Compound  Space group  Theory  V/N [A^3/atom]
Zr3SiO  Cmcm, orthorhombic  PBEsol  16.1